First-principles data

Compound	Symmetry	Functional	Result
Ba2ZnUO6	Fm-3m	r²SCAN	mean net atomic charge of Ba from Bader analysis 1.60 e; mean net atomic charge of Zn from Bader analysis 1.39 e; mean net atomic charge of U from Bader analysis 2.87 e; mean net atomic charge of O from Bader analysis -1.24 e
NdCdTl	P63/mmc	r²SCAN	mean net atomic charge of Nd from Bader analysis 1.37 e; mean net atomic charge of Cd from Bader analysis -0.35 e; mean net atomic charge of Tl from Bader analysis -1.02 e
Sr2Pt3InSn4	P-4m2	r²SCAN	mean net atomic charge of Sr from Bader analysis 1.43 e; mean net atomic charge of Pt from Bader analysis -1.37 e; mean net atomic charge of In from Bader analysis 0.16 e; mean net atomic charge of Sn from Bader analysis 0.27 e
KPr(SO4)2	P-1	r²SCAN	mean net atomic charge of K from Bader analysis 0.90 e; mean net atomic charge of Pr from Bader analysis 2.40 e; mean net atomic charge of S from Bader analysis 4.09 e; mean net atomic charge of O from Bader analysis -1.43 e
Li2SnSe3·7H2O	P-1	r2SCAN+rVV10	mean net atomic charge of Li from Bader analysis 0.90 e; mean net atomic charge of Sn from Bader analysis 1.25 e; mean net atomic charge of O from Bader analysis -1.28 e; mean net atomic charge of H from Bader analysis 0.60 e; mean net atomic charge of Se from Bader analysis -0.86 e
CaZn2WN4	Pmn21	r²SCAN	mean net atomic charge of Ca from Bader analysis 1.53 e; mean net atomic charge of Zn from Bader analysis 1.13 e; mean net atomic charge of W from Bader analysis 2.45 e; mean net atomic charge of N from Bader analysis -1.56 e
Ta4CoSi	P4/mcc	r²SCAN	mean net atomic charge of Ta from Bader analysis 0.68 e; mean net atomic charge of Co from Bader analysis -1.42 e; mean net atomic charge of Si from Bader analysis -1.31 e
ZrTi4Ni2	Cmmm	r²SCAN	mean net atomic charge of Zr from Bader analysis 1.25 e; mean net atomic charge of Ti from Bader analysis 0.60 e; mean net atomic charge of Ni from Bader analysis -1.71 e